Calculated properties

SrFe2ZrO6 in Imm2 by MACE-MPA-0 (machine-learned potential) (remark: without LO-TO splitting) => highest-frequency Γ mode without LO–TO splitting 583 cm-1